Within PBE, DyOsB$_{2}$ (space group Pnma, no. 62) (remark: 4f moments left out) is found to have a net magnetic moment μ of 0.00 Bohr magnetons per atom.